- amorphous S0.64Sb0.24Si0.12: a learned potential (remark: the network and its density may be an artifact of the potential) ⟨r⟩ 2.502